First-principles data

Within r2SCAN meta-GGA, La2Au4Sn3Ge (space group P-4m2) is found to have a worst-axis resistivity scaling figure of merit ρ0 × λ of 32.1 ×10⁻¹⁶ Ω m².
Within r2SCAN meta-GGA, LaPtAl (space group Pnma) is found to have a worst-axis resistivity scaling figure of merit ρ0 × λ of 41.4 ×10⁻¹⁶ Ω m².
MgAgInSn (space group Cm) was studied in r2SCAN meta-GGA, where its worst-axis resistivity scaling figure of merit ρ0 × λ equals 33.6 ×10⁻¹⁶ Ω m².
Within r2SCAN meta-GGA, LaPdGa2Ge (space group Imm2) is found to have a worst-axis resistivity scaling figure of merit ρ0 × λ of 32.6 ×10⁻¹⁶ Ω m².
Within r2SCAN meta-GGA, ScRuAs (space group Ima2) is found to have a worst-axis resistivity scaling figure of merit ρ0 × λ of 131 ×10⁻¹⁶ Ω m².
Within r2SCAN meta-GGA, CaMg2Ag (space group Cmcm) is found to have a worst-axis resistivity scaling figure of merit ρ0 × λ of 21.4 ×10⁻¹⁶ Ω m².
InZrSe2 (space group P-3m1) was studied in r2SCAN+rVV10, where its worst-axis resistivity scaling figure of merit ρ0 × λ equals 38.7 ×10⁻¹⁶ Ω m².
Within r2SCAN meta-GGA, Hf8Co3Pd (space group C222) is found to have a worst-axis resistivity scaling figure of merit ρ0 × λ of 32.9 ×10⁻¹⁶ Ω m² and a current spin polarization of -33 %.
Within r2SCAN meta-GGA, SrIr3Si2 (space group Imma) is found to have a worst-axis resistivity scaling figure of merit ρ0 × λ of 44.8 ×10⁻¹⁶ Ω m².
SrY3V4O16 (space group P-4m2) was studied in r2SCAN meta-GGA, where its worst-axis resistivity scaling figure of merit ρ0 × λ equals 108 ×10⁻¹⁶ Ω m² and its current spin polarization equals -100 %.
Within r2SCAN meta-GGA, La2Zn3Sn3 (space group Pmmm) is found to have a worst-axis resistivity scaling figure of merit ρ0 × λ of 18.6 ×10⁻¹⁶ Ω m².
WGaAl4 (space group P6_322) was studied in r2SCAN meta-GGA, where its worst-axis resistivity scaling figure of merit ρ0 × λ equals 31.0 ×10⁻¹⁶ Ω m².
Cu6GeSi (space group P4/mmm) was studied in r2SCAN meta-GGA, where its worst-axis resistivity scaling figure of merit ρ0 × λ equals 8.45 ×10⁻¹⁶ Ω m².
Sr2YNi9 (space group R-3m) was studied in r2SCAN meta-GGA, where its worst-axis resistivity scaling figure of merit ρ0 × λ equals 25.9 ×10⁻¹⁶ Ω m² and its current spin polarization equals 0.0 %.
Ni2ZnAl2 (space group P-3m1) was studied in r2SCAN meta-GGA, where its worst-axis resistivity scaling figure of merit ρ0 × λ equals 12.4 ×10⁻¹⁶ Ω m².
Ca16Mg12Ga (space group Cm) was studied in r2SCAN meta-GGA, where its worst-axis resistivity scaling figure of merit ρ0 × λ equals 37.2 ×10⁻¹⁶ Ω m².
Within r2SCAN+rVV10, PtBi4 (space group C2/c) is found to have a worst-axis resistivity scaling figure of merit ρ0 × λ of 36.3 ×10⁻¹⁶ Ω m².
Within r2SCAN meta-GGA, Ni2TiIn (space group P4/mmm) is found to have a worst-axis resistivity scaling figure of merit ρ0 × λ of 24.1 ×10⁻¹⁶ Ω m².
Within r2SCAN meta-GGA, Sc8RhSn2 (space group Immm) is found to have a worst-axis resistivity scaling figure of merit ρ0 × λ of 38.0 ×10⁻¹⁶ Ω m² and a current spin polarization of -11 %.
Ca2Au2In (space group P4/mbm) was studied in r2SCAN meta-GGA, where its worst-axis resistivity scaling figure of merit ρ0 × λ equals 15.2 ×10⁻¹⁶ Ω m².
TiCuZn (space group P4/nmm) was studied in r2SCAN meta-GGA, where its worst-axis resistivity scaling figure of merit ρ0 × λ equals 19.5 ×10⁻¹⁶ Ω m².
Within r2SCAN meta-GGA, CoPtGe4 (space group R-3m) is found to have a worst-axis resistivity scaling figure of merit ρ0 × λ of 20.2 ×10⁻¹⁶ Ω m².
Within r2SCAN meta-GGA, Ta3Ru4Ga (space group P4/mmm) is found to have a worst-axis resistivity scaling figure of merit ρ0 × λ of 12.5 ×10⁻¹⁶ Ω m².
Within r2SCAN meta-GGA, Y3Mg3Rh2Al (space group P-62m) is found to have a worst-axis resistivity scaling figure of merit ρ0 × λ of 28.4 ×10⁻¹⁶ Ω m².
Within r2SCAN meta-GGA, Mg3Ir2In3 (space group P-62m) is found to have a worst-axis resistivity scaling figure of merit ρ0 × λ of 17.0 ×10⁻¹⁶ Ω m².
Within r2SCAN meta-GGA, Mn3Fe5 (space group Pmm2) is found to have a worst-axis resistivity scaling figure of merit ρ0 × λ of 103 ×10⁻¹⁶ Ω m².
La3NiRh (space group C2/m) was studied in r2SCAN meta-GGA, where its worst-axis resistivity scaling figure of merit ρ0 × λ equals 26.1 ×10⁻¹⁶ Ω m².
Within r2SCAN meta-GGA, La12GaSi5 (space group Immm) is found to have a worst-axis resistivity scaling figure of merit ρ0 × λ of 53.8 ×10⁻¹⁶ Ω m².
Within r2SCAN meta-GGA, La2Ni6GaSi (space group C2/m) is found to have a worst-axis resistivity scaling figure of merit ρ0 × λ of 21.8 ×10⁻¹⁶ Ω m².
Within r2SCAN meta-GGA, TaW (space group P4/nmm) is found to have a worst-axis resistivity scaling figure of merit ρ0 × λ of 7.89 ×10⁻¹⁶ Ω m².
CePdSb2 (space group P4/nmm) was studied in r2SCAN meta-GGA, where its worst-axis resistivity scaling figure of merit ρ0 × λ equals 60.4 ×10⁻¹⁶ Ω m².
Within r2SCAN meta-GGA, La2CuAu (space group Pmc2_1) is found to have a worst-axis resistivity scaling figure of merit ρ0 × λ of 36.2 ×10⁻¹⁶ Ω m².